Q: What does DFT (PBEsol) give for wurtzite magnesium selenide(11-20) surface (film 6.3 angstroms in thickness)?
A: The EA is 3.3 eV.